Computed values

1. C in Al22Ga24In2N48 at +2% strain: VASP (PBEsol, Makov-Payne) depth of the thermodynamic transition level ε(+/−) -0.311 eV, correlation energy (U) 0.700 eV, optical ionization energy 0.478 eV
2. tin-doped Al$_{26}$Ga$_{20}$B$_2$N$_{48}$ subjected to −1% strain: VASP (PBEsol, Makov-Payne) depth of the thermodynamic transition level ε(+/−) -0.289 eV, optical ionization energy 0.660 eV
3. selenium-doped Al$_{48}$N$_{48}$ subjected to +0.9% strain: our DFT code (r2SCAN, Freysoldt) depth of the thermodynamic transition level ε(+/−) -0.000320 eV, optical ionization energy 0.586 eV
4. germanium defect in Al$_{34}$Ga$_{14}$N$_{48}$: our DFT code (r2SCAN, Freysoldt) depth of the thermodynamic transition level ε(+/−) 0.00522 eV, correlation energy (U) 0.0874 eV, optical ionization energy 1.62 eV